{"compound": "single Mo adatom on Si-substituted Co(0001) (Si in 1/4 of the top layer)", "method": "RPBE", "remark": "the same calculation in r2SCAN+rVV10 missed its lab check on metal adatoms; the added element's arrangement is assumed", "adsorption energy relative to the free atom (negative = bound) [eV]": -3.217}
{"compound": "single Ru adatom on Ta-substituted Cu(100) (Ta in 1/4 of the top layer)", "method": "RPBE", "remark": "the same calculation in r2SCAN+rVV10 missed its lab check on metal adatoms; the adatom is metastable, as it's lower once it enters or rearranges the surface; the adatom is partly embedded, or the surface buckles under it; the added element's arrangement is assumed", "adsorption energy relative to the free atom (negative = bound) [eV]": -6.151}
{"compound": "a single Cu adatom on two layers of pseudomorphic Ta on Mo(110)", "method": "PBEsol", "remark": "the same calculation in r2SCAN+rVV10 missed its lab check on metal adatoms; the added element's arrangement is assumed", "adsorption energy relative to the free atom (negative = bound) [eV]": -4.015}
{"compound": "a single Cu adatom on one layer of pseudomorphic Pd on W(110)", "method": "RPBE", "remark": "the same calculation in r2SCAN+rVV10 missed its lab check on metal adatoms; the added element's arrangement is assumed", "adsorption energy relative to the free atom (negative = bound) [eV]": -2.308}
{"compound": "a single Mo adatom on two layers of pseudomorphic Mo on Ta(110)", "method": "r²SCAN+rVV10", "remark": "this method missed its lab check on metal adatoms; the added element's arrangement is assumed", "adsorption energy relative to the free atom (negative = bound) [eV]": -4.603}
{"compound": "single C adatom on the Ru(0001) surface", "method": "RPBE", "remark": "not checked against measurements", "adsorption energy relative to the free atom (negative = bound) [eV]": -7.322}